amorphous-phase InGaZnO$_{4}$, O atom (bonded to 1 In and 2 Ga; to 2 In and 2 Ga without the defect; 2.00 Å from the defect) at an O vacancy holding one H (charge +1; as H on metal; the missing O was bonded to 1 In, 1 Ga and 1 Zn; nearest metals In at 1.9 Å, Ga at 2.3 Å, Zn at 2.4 Å, In at 2.8 Å and In at 3.4 Å) | LAK on r2SCAN geometries (remark: such values missed their lab check; a learned potential made the glass) | ¹⁷O QCC (C_Q) 4.71 MHz